DFT results

Rb2PtH6 in Fm-3m, Sr substituting for Rb, 1 in 16 by DFT-PBEsol (remark: doubtful: the moment doesn't fit the electron count, so bands are partly filled on this k-mesh) -> net μ_spin per cell 0.777 Bohr magnetons, maximum local spin moment 0.023 Bohr magnetons
ordered Mg0.5Hg0.5O in C2/c, no. 15, (001) facet, 5.3-Å-thick slab by HISS -> electron affinity 2.40 eV
MgRuCoSi in F-43m, no. 216, neutral cobalt on the ruthenium site, supercell size: 32 atoms by DFT (LDA) -> density of states within about 0.4 eV of the Fermi energy 0.611 states/eV per atom
ScTe2 in Immm by PET-OMAD-S (machine-learned potential) (remark: without LO-TO splitting) -> ω_max(Γ) 234 cm⁻¹
CaAgGe2 in Pnma, no. 62, (110) facet, 9.2-Å-thick slab by DFT-r2SCAN -> surface energy γ 0.86 J m-2
Ti2V2Ir in I4/mmm, no. 139 by PET-OMAD-S (machine-learned potential) -> wavenumber of the lowest-lying optical phonon at the Brillouin zone centre (negative if imaginary) 123.6 cm⁻¹
Mg4Ag2InGaS8 in Amm2, no. 38 by mTASK -> strong-absorption edge at α = 10 × 10⁴ cm⁻¹ 4.303 eV, R at 589 nm 11.56 %, refractive index n (λ = 589 nm) 2.030, optical extinction coefficient at a wavelength of 589 nm 0.000, refractive index n (λ = 193 nm) 2.300, optical extinction coefficient at a wavelength of 193 nm 0.888
rock-salt lead selenide, lead-site tantalum, 1 in every 16 substituted by DFT-PBEsol (remark: doubtful) -> substitution energy E_sub 1.91 eV
silver tetracyanoborate in P-43m, no. 215, silver-site copper, 1 in every 4 substituted by DFT-PBEsol -> substitution energy E_sub -0.95 eV
In2PAs in Pmm2, neutral In vacancy (site 2 of 5), 32-atom cell by DFT-r2SCAN -> mean outward NN displacement Δr around the defect -0.114 angstrom, max. displacement of host atoms 0.129 angstrom
VMnS4 in P-1, no. 2 by r²SCAN+rVV10 -> calculated band gap Eg 0.00 eV
Al2SiS in I-42d, no. 122, aluminum-site nickel, 1 in every 32 substituted by optB88-vdW (remark: doubtful) -> calculated width of the largest electronic gap close to EF 0.427 eV